{"formula": "Si(100)-(2×1):I with one I per dimer atom", "case": "etch step (*Si)2(*SiI)SiI + Cl2(g) → (*Si)2SiICl + *SiICl (Cl2 breaking the Si-Si dimer bond), computational cell spanning 1.18 nm² in the surface plane", "xc": "r2SCAN+rVV10", "remark": "includes the strain of a crowded layer", "zero-point energy correction to the adsorption energy prior to reaction [eV]": 0.01, "ΔZPE of reaction, from isolated reactants to product [eV]": 0.04}